Computed values

[r2SCAN meta-GGA] MoSiC2 in P-4m2, +3% biaxial strain in the (001) plane: density of electronic states g(E) within roughly 0.2 eV on either side of the Fermi level = 0.655 states/eV per atom, Fermi velocity averaged over the Fermi surface = 3.933 10⁵ m/s, mean biaxial stress (tension positive) = 7.964 GPa
[LAK] Ba2BiO6Ta in P4/mmm, on the lattice of Pb2BiTaO6 (remark: doubtful): density of electronic states g(E) within roughly 0.2 eV on either side of the Fermi level = 0.096 states/eV per atom
[WC] rutile VO2 in P42/mnm: density of electronic states g(E) within roughly 0.2 eV on either side of the Fermi level = 0.475 states/eV per atom, spin polarization ratio near the Fermi energy = 92.73 %, largest local spin magnetic moment μ_spin = 1.000 μ_B
[DFT-LDA] tau-AlMn in P4/mmm: density of electronic states g(E) within roughly 0.2 eV on either side of the Fermi level = 0.583 states/eV per atom, Fermi velocity averaged over the Fermi surface = 4.475 10⁵ m/s, spin polarization ratio near the Fermi energy = -38.80 %, largest local spin magnetic moment μ_spin = 2.183 μ_B; vs experiment: AlMn (τ, P4/mmm): ordered moment = 1.94 μB (for Mn)
[DFT (PBE)] CoCuSeTe, atomically thin sheet: density of electronic states g(E) within roughly 0.2 eV on either side of the Fermi level = 0.847 states/eV per atom, spin polarization ratio near the Fermi energy = -46.11 %, largest local spin magnetic moment μ_spin = 1.802 μ_B
[DFT-LDA] ordered Sn0.5Ge0.5 in P63/mmc: density of electronic states g(E) within roughly 0.2 eV on either side of the Fermi level = 0.532 states/eV per atom, Fermi velocity averaged over the Fermi surface = 9.816 10⁵ m/s
[DFT-LDA] IrPd in P-3m1, on the lattice of NiPd: density of electronic states g(E) within roughly 0.2 eV on either side of the Fermi level = 0.932 states/eV per atom
[DFT (PBEsol)] ordered W0.4Mo0.6N in P-6m2, +1.6% biaxial strain in the (0001) plane (remark: doubtful): density of electronic states g(E) within roughly 0.2 eV on either side of the Fermi level = 0.589 states/eV per atom, strain-induced change in total energy = 10.42 meV/atom